Simulation summary

Formula  Functional  Result
F/Ge₁Si₁/Br under 1% compressive strain at an electron sheet density of 1.25×10¹³ cm⁻²  VASP (PBE, rigid bands)  Stark shift ΔE_g 54 meV
H|Ge1Si2|H at +1.5% strain with 12.5×10¹² electrons per cm²  Ours   (LDA, rigid bands)  Stark shift ΔE_g 68 meV; gate bias voltage 1.43 V; CET 1.71 nm
F|Si4|CN at +1.5% strain with 17×10¹² holes per cm²  Ours   (LDA, charged gate)  Stark shift ΔE_g 14 meV; gate bias voltage -3.56 V; CET 1.78 nm